Computed values

crystal	symmetry	system	functional	remark	result
AlCl3 (aluminum chloride)	R-3, rhombohedral	-	HSE06+D3	doubtful	hole effective mass (harmonic mean over directions) 3.249 m_0
Ba2SH2	P-3m1, trigonal	-	GLLB-SC	-	hole effective mass (harmonic mean over directions) 0.898 m_0
Bi2SSeI2	Pm	sheet, 3 layers	r2SCAN+rVV10	-	hole effective mass (harmonic mean over directions) 1.148 m_0
Re2SSe2Te	P-1, triclinic	two-dimensional (2D) nanosheet, 1 ML	rev-vdW-DF2	-	hole effective mass (harmonic mean over directions) 1.027 m_0
Lu2S3O	Cm, monoclinic	-	GGA-PBEsol	-	hole effective mass (harmonic mean over directions) 0.907 m_0; Hill-averaged shear modulus G_H 33.14 GPa; polycrystalline Young's modulus (Hill) 87.50 GPa; alloy formation enthalpy from the C2/m parent compounds LuO2 and LuS2 112.1 meV per atom; Poisson's ratio from the Hill-averaged bulk and shear moduli 0.320; polycrystalline P-wave velocity 4.337 km/s
Ga2Ge2O7	C2/c, monoclinic	-	GGA-PBEsol	doubtful	hole effective mass (harmonic mean over directions) 7.397 m_0
CaThI6	C2/m, monoclinic	-	rVV10	-	hole effective mass (harmonic mean over directions) 1.187 m_0; Hill-averaged shear modulus G_H 8.50 GPa; polycrystalline Young's modulus (Hill) 21.80 GPa; Poisson's ratio from the Hill-averaged bulk and shear moduli 0.281
CsLi2Sb	Pmmn, orthorhombic	-	r²SCAN	doubtful	hole effective mass (harmonic mean over directions) 0.401 m_0
Al2InGaTeSe3	Pm, monoclinic	-	r2SCAN+D3(BJ)	-	hole effective mass (harmonic mean over directions) 0.346 m_0
Ga4As2PBi	P-42m, tetragonal	-	mBJ	-	hole effective mass (harmonic mean over directions) 0.121 m_0
Al5As3Sb2	R3m, rhombohedral	-	r2SCAN-L	-	hole effective mass (harmonic mean over directions) 0.258 m_0
InGa3AlP5	Cm, monoclinic	-	r²SCAN	-	hole effective mass (harmonic mean over directions) 0.397 m_0
CdZn3STe3	Amm2, orthorhombic	-	BEEF-vdW	-	hole effective mass (harmonic mean over directions) 0.187 m_0; Hill-averaged shear modulus G_H 19.40 GPa; polycrystalline Young's modulus (Hill) 50.45 GPa; maximum zone-centre phonon frequency ω_max of the modelled cell 241.7 cm-1; Poisson's ratio from the Hill-averaged bulk and shear moduli 0.300; polycrystalline P-wave velocity 3.638 km/s
La2SeS3	Pc, monoclinic	-	MS1	doubtful	hole effective mass (harmonic mean over directions) 0.370 m_0
ScSiSe3	R-3, rhombohedral	two-dimensional (2D) nanosheet, 1 ML	r²SCAN	doubtful	hole effective mass (harmonic mean over directions) 0.321 m_0
Ga3BP4	Pmm2, orthorhombic	-	r²SCAN	-	hole effective mass (harmonic mean over directions) 0.242 m_0; Hill-averaged shear modulus G_H 70.57 GPa; polycrystalline Young's modulus (Hill) 171.4 GPa; Poisson's ratio from the Hill-averaged bulk and shear moduli 0.214; empirically estimated Vickers hardness 10.65 GPa; polycrystalline P-wave velocity 6.965 km/s